Calculated properties

| Compound | Space group | System | Functional | Work function [eV] |
|---|---|---|---|---|
| Ti3Au5(110) | P4/mmm, tetragonal | 7.2-Å-thick slab | r²SCAN | 4.55 |